First-principles data

At the r²SCAN level, Cd substituting for Ga in ScGaAl2N4 (space group Pm) (1 in 4) shows a substitutional energy of 4.07 eV.

According to LDA, a (001)-oriented C54 titanium disilicide surface (space group Fddd) (d_slab = 8.5 Å) (remark: doubtful: it includes the strain energy of another functional's geometry) has a surface energy σ of 2.29 J m⁻².